DFT results

At the DD-r2SCAN level, a substitutional Ge impurity at the La site in A-type La₂O₃ (spin state with total moment 0 μB for defect charge +1 and 1 μB for defect charge 0) (remark: one charge is never the lowest (negative U); the host also self-traps holes; from an extrapolated curve; such barriers missed their lab check, and real ones can be far lower) shows a non-radiative hole-capture barrier by Marcus theory, starting from charge state 0 of 0.93 eV.
According to DD-r2SCAN, Ir on Si's site in 3C-SiC (space group F-43m) (net spin 0 μB at charge +1 and 1 μB at charge 0) (remark: such barriers missed their lab check, and real ones can be far lower) has an Eb (Marcus), electron capture, q = +1 of 0.07 eV.
According to HSE06, O on N's site next to a vacancy of N in β-Si3N4 (space group P63/m) (on the N site with 3 Si neighbours at a mean 1.73 Å and the N site with 3 Si neighbours at a mean 1.74 Å, net spin 1 μB at charge +1 and 0 μB at charge 0) (remark: one charge is never the lowest (negative U); such barriers missed their lab check, and real ones can be far lower) has an Eb (Marcus), electron capture, q = +1 of 2.17 eV, a classical hole capture barrier at charge 0 from the configuration coordinate diagram of 0.16 eV and a non-radiative hole-capture barrier by Marcus theory, starting from charge state 0 of 0.10 eV.
According to DD-r2SCAN, a substitutional Al impurity at the Ti site in rutile TiO₂ (spin state with total moment 1 μB for defect charge 0 and 0 μB for defect charge -1) (remark: depends on the cell's size; from an extrapolated curve; such barriers missed their lab check, and real ones can be far lower) has an Eb (Marcus), electron capture, q = 0 of 0.57 eV.
At the DD-r2SCAN level, a substitutional Os impurity at the Mg site in periclase (MgO) (spin state with total moment 0 μB for defect charge 0 and 1 μB for defect charge -1) (remark: from an extrapolated curve; such barriers missed their lab check, and real ones can be far lower) shows an Eb (Marcus), electron capture, q = 0 of 0.11 eV.
According to r²SCAN, Cu on Ga's site in zinc-blende GaP (space group F-43m) (net spin 1 μB at charge -1 and 0 μB at charge -2) (remark: such barriers missed their lab check, and real ones can be far lower) has a non-radiative hole-capture barrier by Marcus theory, starting from charge state -2 of 0.75 eV.
According to HISS, a substitutional Ru impurity at the Ga site in CuAu-type In₀.₅Ga₀.₅As (spin state with total moment 0 μB for defect charge +1 and 1 μB for defect charge 0) (remark: such barriers missed their lab check, and real ones can be far lower) has an Eb (Marcus), electron capture, q = +1 of 0.08 eV, a classical hole capture barrier at charge 0 from the configuration coordinate diagram of 0.04 eV and a non-radiative hole-capture barrier by Marcus theory, starting from charge state 0 of 0.04 eV.
At the DD-r2SCAN level, S on O's site next to a vacancy of Ga in β-Ga2O3 (space group C2/m) (on the Ga site with 4 O neighbours at a mean 1.84 Å and the O site with 3 Ga neighbours at a mean 1.91 Å, net spin 0 μB at charge -1 and 1 μB at charge -2, in a metastable form at charge -1) (remark: the same atoms are lower as another defect; a lower electronic state was found; one charge is never the lowest (negative U); one vibration describes it poorly; from an extrapolated curve; such barriers missed their lab check, and real ones can be far lower) shows an Eb (Marcus), electron capture, q = -1 of 0.03 eV.
At the DD-r2SCAN level, a pair made of substitutional Sn and an interstitial Cu atom in Si-I (spin state with total moment 0 μB for defect charge +1 and 1 μB for defect charge 0) (remark: such barriers missed their lab check, and real ones can be far lower) shows an Eb (Marcus), electron capture, q = +1 of 0.63 eV.
At the HISS level, W on C's site in C (space group Fd-3m) (net spin 1 μB at charge -1 and 0 μB at charge -2, in a metastable form at charge -1) (remark: such barriers missed their lab check, and real ones can be far lower) shows an Eb (Marcus), electron capture, q = -1 of 2.43 eV.
At the HSE06 level, a substitutional C impurity at the O site in alpha-Al₂O₃ (space group R3̄c) (spin state with total moment 1 μB for defect charge +3 and 0 μB for defect charge +2) (remark: it has rearranged away from the named sites; such barriers missed their lab check, and real ones can be far lower) shows an Eb (Marcus), electron capture, q = +3 of 2.42 eV, a classical hole capture barrier at charge +2 from the configuration coordinate diagram of 0.06 eV and a non-radiative hole-capture barrier by Marcus theory, starting from charge state +2 of 0.05 eV.
At the DD-r2SCAN level, a substitutional C impurity at the O site in monoclinic ZrO₂ (O site type: 4 × Zr at mean 2.21 Å, spin polarization 1 μB at q = -1 and 0 μB at q = -2) (remark: one charge is never the lowest (negative U); the host also self-traps holes; such barriers missed their lab check, and real ones can be far lower) shows a non-radiative hole-capture barrier by Marcus theory, starting from charge state -2 of 1.38 eV.
At the HISS level, a substitutional Cu impurity at the Al site in rhombohedral LaAlO₃ (spin state with total moment 1 μB for defect charge +1 and 2 μB for defect charge 0) (remark: from an extrapolated curve; such barriers missed their lab check, and real ones can be far lower) shows a non-radiative hole-capture barrier by Marcus theory, starting from charge state 0 of 0.10 eV.
According to r²SCAN, a substitutional C impurity at the O site in rutile SnO₂ (space group P4₂/mnm) (net magnetization 1 μB (q = +5), 0 μB (q = +4), metastable geometry for q = +5) (remark: it has rearranged away from the named sites; one charge is never the lowest (negative U); the same atoms are lower as another defect; an unsure charge correction; one charge would lose its carrier to a band; from an extrapolated curve; such barriers missed their lab check, and real ones can be far lower) has an Eb (Marcus), electron capture, q = +5 of 0.08 eV and a non-radiative hole-capture barrier by Marcus theory, starting from charge state +4 of 0.43 eV.
At the HSE06 level, a pair made of a substitutional Li impurity at the Ga site and a substitutional Mg impurity at the Ga site in wurtzite GaN (space group P6₃mc) (spin state with total moment 2 μB for defect charge +1 and 1 μB for defect charge 0) (remark: the same atoms are lower as another defect; from an extrapolated curve; such barriers missed their lab check, and real ones can be far lower) shows an Eb (Marcus), electron capture, q = +1 of 0.73 eV, a classical hole capture barrier at charge 0 from the configuration coordinate diagram of 0.04 eV and a non-radiative hole-capture barrier by Marcus theory, starting from charge state 0 of 0.04 eV.
At the r²SCAN level, a substitutional C impurity at the Al site in wurtzite AlN (space group P6₃mc) (spin state with total moment 1 μB for defect charge +2 and 0 μB for defect charge +1) (remark: one vibration describes it poorly; one charge would lose its carrier to a band; from an extrapolated curve; such barriers missed their lab check, and real ones can be far lower) shows a non-radiative hole-capture barrier by Marcus theory, starting from charge state +1 of 0.46 eV.
At the HISS level, a pair made of a substitutional Sn impurity at the Si site and a Si vacancy in quartz (SiO₂) (space group P3₂21) (spin state with total moment 0 μB for defect charge -2 and 1 μB for defect charge -3) (remark: the same atoms are lower as another defect; a lower electronic state was found; it has rearranged away from the named sites; one charge is never the lowest (negative U); an unsure charge correction; other motions may carry the capture; one vibration describes it poorly; the carrier changes its orbital on the way; from an extrapolated curve; such barriers missed their lab check, and real ones can be far lower) shows a non-radiative hole-capture barrier by Marcus theory, starting from charge state -3 of 0.34 eV.